DFT results

With GW (G0W0@PBEsol), we obtain for cubic CsPbBr3 (Pm-3m) a computed energy band gap of 2.6 eV.